{"formula": "gas-phase reaction MoO2(acac)2 + cyclo[NHSiH2NHSiH2] → MoO2(cyclo[NSiH2NHSiH2])(acac) + Hacac", "case": "second reactant: a molecular model of a silazane ring of two Si; surface modeled: silicon nitride; Hacac: acetylacetone (enol), acac: acetylacetonate", "xc": "PBE0-D3(BJ)//ωB97X-D3(BJ)", "remark": "not checked against measurements; a structure keeps a stray imaginary mode", "reaction enthalpy ΔH_r (298 K) [kJ/mol]": 25.8}
{"formula": "gas-phase abstraction Rh(MeCp)(chd) + OH → Rh(cyclo[CH2CHCHCHCHCH])(MeCp) + H2O", "case": "chd: 1,3-cyclohexadiene", "xc": "r2SCAN-D4//ωB97X-D3(BJ)", "remark": "the same calculation in ωB97M-V missed its lab check on transition metals' reaction enthalpies", "reaction enthalpy ΔH_r (298 K) [kJ/mol]": -143.9}
{"formula": "the gas-phase silylation YCp3 + SiH4 → Y(SiH3)Cp2 + CpH", "xc": "PW6B95-D3(BJ)//ωB97X-D3(BJ)", "remark": "not checked against measurements", "reaction enthalpy ΔH_r (298 K) [kJ/mol]": 175.7}
{"formula": "reaction of Ga(CH3)I2 with HI to form GaI3 and CH4 in the gas phase", "xc": "PBE0-D3(BJ)//ωB97X-D3(BJ)", "reaction enthalpy ΔH_r (298 K) [kJ/mol]": -123.4}
{"formula": "gas-phase oxidative addition of HCl to Cu(acac) to give CuH(acac)Cl", "case": "acac: acetylacetonate", "xc": "PBE0-D3(BJ)//ωB97X-D3(BJ)", "remark": "the same calculation in ωB97M-V missed its lab check on transition metals' reaction enthalpies; a species has a lower, rearranged form; a species is a high-lying triplet, not what would really form", "reaction enthalpy ΔH_r (298 K) [kJ/mol]": 101.9}
{"formula": "gas-phase reaction SiH3N(CH3)2 + CH3CH2OH → SiH2(N(CH3)2)(OCH2CH3) + H2", "xc": "PBE0-D3(BJ)//ωB97X-D3(BJ)", "reaction enthalpy ΔH_r (298 K) [kJ/mol]": -98.1}
{"formula": "gas-phase protolysis Ru(Me-amd)2(CO)2 + (CH3)3CNH2 → Ru((CH3)3CNH)(Me-amd)(CO)2 + HMe-amd", "case": "HMe-amd: N,N'-dimethylacetamidine, Me-amd: N,N'-dimethylacetamidinate", "xc": "PW6B95-D3(BJ)//ωB97X-D3(BJ) (ωB97X-V for some structures)", "remark": "the same calculation in ωB97M-V missed its lab check on transition metals' reaction enthalpies", "reaction enthalpy ΔH_r (298 K) [kJ/mol]": 106.9}
{"formula": "gas-phase silylation reaction ReF6 + SiHCl3 → Re(SiCl3)F5 + HF", "xc": "PW6B95-D3(BJ)//ωB97X-D3(BJ)", "remark": "not checked against measurements; strong spin-orbit coupling is left out", "reaction enthalpy ΔH_r (298 K) [kJ/mol]": 58.4}
{"formula": "formation of Cu(SiHCl2) from CuCl and SiHCl via gas-phase insertion", "xc": "CCSD(T)//ωB97X-D3(BJ)", "remark": "the same calculation in ωB97M-V missed its lab check on transition metals' reaction enthalpies", "reaction enthalpy ΔH_r (298 K) [kJ/mol]": -217.4}
{"formula": "the gas-phase ligand exchange Hf(N(CH3)2)3Cp + AlCl3 → Hf(N(CH3)2)3Cl + AlCpCl2", "xc": "ωB97M-V//ωB97X-D3(BJ)", "remark": "not checked against measurements", "reaction enthalpy ΔH_r (298 K) [kJ/mol]": 19.5, "ΔG of reaction at 100 °C and 1 bar [kJ/mol]": 9.5, "ΔG of reaction at 200 °C and 1 bar [kJ/mol]": 7.3, "ΔG of reaction at 300 °C and 1 bar [kJ/mol]": 5.2, "ΔG of reaction at 400 °C and 1 bar [kJ/mol]": 3.2}
{"formula": "gas-phase oxidative addition NbCp(CO)3 + NH3 → NbH(NH2)Cp(CO)3", "xc": "r2SCAN-D4//ωB97X-D3(BJ)", "remark": "the same calculation in ωB97M-V missed its lab check on transition metals' reaction enthalpies", "reaction enthalpy ΔH_r (298 K) [kJ/mol]": -23.6}
{"formula": "gas-phase oxidative addition of H2O to MoBr4 to form MoH(OH)Br4", "xc": "r2SCAN-D4//ωB97X-D3(BJ)", "remark": "the same calculation in ωB97M-V missed its lab check on transition metals' reaction enthalpies; a species has a lower, rearranged form; the path may end in a higher isomer of the product", "reaction enthalpy ΔH_r (298 K) [kJ/mol]": 71.3}
{"formula": "gas-phase protolysis WHCp2F + HF → WCp2F2 + H2", "xc": "PW6B95-D3(BJ)//ωB97X-D3(BJ)", "remark": "the same calculation in ωB97M-V missed its lab check on transition metals' reaction enthalpies", "reaction enthalpy ΔH_r (298 K) [kJ/mol]": -34.0}
{"formula": "the gas-phase ligand exchange InH(CH3)2 + SiH4 → InH2(CH3) + SiH3CH3", "xc": "PW6B95-D3(BJ)//ωB97X-D3(BJ)", "remark": "not checked against measurements", "reaction enthalpy ΔH_r (298 K) [kJ/mol]": -19.9}
{"formula": "reaction of GeCl4 with HBr to form GeBrCl3 and HCl in the gas phase", "xc": "CCSD(T)//ωB97X-D3(BJ)", "reaction enthalpy ΔH_r (298 K) [kJ/mol]": -7.0}
{"formula": "reaction of Ta(CH3O)Br4 with CH3OH to form Ta(CH3O)2Br3 and HBr in the gas phase", "xc": "PW6B95-D3(BJ)//ωB97X-D3(BJ)", "remark": "the same calculation in ωB97M-V missed its lab check on transition metals' reaction enthalpies", "reaction enthalpy ΔH_r (298 K) [kJ/mol]": -29.7}
{"formula": "gas-phase protolysis Sc(MeCp)3 + HCOOH → Sc(HCOO)(MeCp)2 + MeCpH", "case": "MeCpH: 1-methylcyclopentadiene", "xc": "r2SCAN-D4//ωB97X-D3(BJ)", "remark": "the same calculation in ωB97M-V missed its lab check on transition metals' reaction enthalpies", "reaction enthalpy ΔH_r (298 K) [kJ/mol]": -141.3}
{"formula": "the gas-phase ligand exchange TiH3I + SiH4 → TiH4 + SiH3I", "xc": "PBE0-D3(BJ)//ωB97X-D3(BJ)", "remark": "not checked against measurements", "reaction enthalpy ΔH_r (298 K) [kJ/mol]": 121.2}
{"formula": "the gas-phase ligand exchange RuH2Cl2 + SiH4 → RuH3Cl + SiH3Cl", "xc": "ωB97M-V//ωB97X-D3(BJ)", "remark": "not checked against measurements; a species has a lower, rearranged form; a species is a high-lying singlet, not what would really form", "reaction enthalpy ΔH_r (298 K) [kJ/mol]": 19.4, "ΔG of reaction at 100 °C and 1 bar [kJ/mol]": 15.9, "ΔG of reaction at 200 °C and 1 bar [kJ/mol]": 14.7, "ΔG of reaction at 300 °C and 1 bar [kJ/mol]": 13.4, "ΔG of reaction at 400 °C and 1 bar [kJ/mol]": 12.1}
{"formula": "the gas-phase protolysis Mo((CH3)3CN)2(N(CH3)2)2 + HI → Mo((CH3)3CN)2(N(CH3)2)I + HN(CH3)2", "xc": "PW6B95-D3(BJ)//ωB97X-D3(BJ)", "remark": "the same calculation in ωB97M-V missed its lab check on transition metals' reaction enthalpies", "reaction enthalpy ΔH_r (298 K) [kJ/mol]": -91.2}
{"formula": "the gas-phase oxidative addition RuCl2(CO)2 + CH3CH2I → Ru(C2H5)Cl2I(CO)2", "xc": "CCSD(T)//ωB97X-D3(BJ)", "remark": "the same calculation in ωB97M-V missed its lab check on transition metals' reaction enthalpies; a species has a lower, rearranged form", "reaction enthalpy ΔH_r (298 K) [kJ/mol]": -33.1}
{"formula": "reaction of TaF5 with PH3 to form Ta(PH2)F4 and HF in the gas phase", "xc": "ωB97M-V//ωB97X-D3(BJ)", "remark": "this method missed its lab check on transition metals' reaction enthalpies", "reaction enthalpy ΔH_r (298 K) [kJ/mol]": 133.2, "ΔG of reaction at 100 °C and 1 bar [kJ/mol]": 130.4, "ΔG of reaction at 200 °C and 1 bar [kJ/mol]": 129.3, "ΔG of reaction at 300 °C and 1 bar [kJ/mol]": 128.0, "ΔG of reaction at 400 °C and 1 bar [kJ/mol]": 126.5}
{"formula": "protolysis reaction In(CH3)3(g) + (CH3)3CNH2(g) → In((CH3)3CNH)(CH3)2(g) + CH4(g)", "xc": "PBE0-D3(BJ)//ωB97X-D3(BJ)", "reaction enthalpy ΔH_r (298 K) [kJ/mol]": -43.9}
{"formula": "gas-phase oxidative addition Mo(EtCp)2 + H2 → MoH2(EtCp)2", "xc": "r2SCAN-D4//ωB97X-D3(BJ)", "remark": "the same calculation in ωB97M-V missed its lab check on transition metals' reaction enthalpies", "reaction enthalpy ΔH_r (298 K) [kJ/mol]": -117.9}
{"formula": "reaction of HfHCl3 with H2 to form HfH2Cl2 and HCl in the gas phase", "xc": "ωB97M-V//ωB97X-D3(BJ)", "remark": "this method missed its lab check on transition metals' reaction enthalpies", "reaction enthalpy ΔH_r (298 K) [kJ/mol]": 195.7, "ΔG of reaction at 100 °C and 1 bar [kJ/mol]": 184.6, "ΔG of reaction at 200 °C and 1 bar [kJ/mol]": 181.5, "ΔG of reaction at 300 °C and 1 bar [kJ/mol]": 178.5, "ΔG of reaction at 400 °C and 1 bar [kJ/mol]": 175.5}
{"formula": "gas-phase ligand exchange Ir(hfac)(CO)2 + BH3 → IrH(CO)2 + BH2OC(CF3)(CHC(CF3)(O))", "case": "hfac: hexafluoroacetylacetonate", "xc": "PBE0-D3(BJ)//ωB97X-D3(BJ)", "remark": "not checked against measurements", "reaction enthalpy ΔH_r (298 K) [kJ/mol]": 23.6}
{"formula": "gas-phase ligand exchange AlH(CH3CH(CH3)O)(CH3) + BH3 → AlH2(CH3CH(CH3)O) + BH2CH3", "xc": "PW6B95-D3(BJ)//ωB97X-D3(BJ)", "remark": "not checked against measurements", "reaction enthalpy ΔH_r (298 K) [kJ/mol]": -10.2}
{"formula": "gas-phase ligand exchange MoOCl3 + Al(N(CH3)2)3 → MoO(N(CH3)2)Cl2 + Al(N(CH3)2)2Cl", "xc": "r2SCAN-D4//ωB97X-D3(BJ)", "remark": "not checked against measurements", "reaction enthalpy ΔH_r (298 K) [kJ/mol]": -85.5}
{"formula": "vapor-phase abstraction reaction of Sn(CH3)4 with oxygen atoms producing Sn(CH2)(CH3)3 and OH", "xc": "PBE0-D3(BJ)//ωB97X-D3(BJ)", "reaction enthalpy ΔH_r (298 K) [kJ/mol]": -6.4}
{"formula": "reaction of Pt(CH3)F(CO)2 with HF to form PtF2(CO)2 and CH4 in the gas phase", "xc": "PBE0-D3(BJ)//ωB97X-D3(BJ)", "remark": "the same calculation in ωB97M-V missed its lab check on transition metals' reaction enthalpies", "reaction enthalpy ΔH_r (298 K) [kJ/mol]": 0.5}
{"formula": "gas-phase abstraction Cu(N,N'-diisopropylacetamidinate) + NH2 → Cu(CH3CH(CH3)NC(CH2)NCH(CH3)CH3) + NH3", "case": "iPr-amd: N,N'-diisopropylacetamidinate", "xc": "PW6B95-D3(BJ)//ωB97X-D3(BJ)", "remark": "the same calculation in ωB97M-V missed its lab check on transition metals' reaction enthalpies", "reaction enthalpy ΔH_r (298 K) [kJ/mol]": -46.5}
{"formula": "gas-phase reaction RhCl3 + H2 → RhHCl2 + HCl", "xc": "CCSD(T)//PBE0-D3(BJ)", "remark": "not checked against measurements; a ground state's spin is unsure; a large T1 diagnostic; the program warned about an electronic state", "ΔrH(298 K) [kJ/mol]": -32.1}